compound & symmetry & system & functional & electron work function [eV] \\
\hline
AgSnBi(100) surface & I4mm & film thickness 6.7 Å & DFT-LDA & 4.42 \\